Calculated properties

Calculations on the Ga-Zn pair (Ga_As–Zn_Ga) in gallium arsenide (GaAs) (charge state 0, total spin 1/2, point group approx. Cs) with DD-PBE0 on HSE06 geometries (remark: probably depends on the cell's size) yield a summed spin population Σρ(As) of 0.47 electrons, a summed spin population Σρ(Ga) of 0.52 electrons and a summed spin population Σρ(Zn) of 0.00 electrons.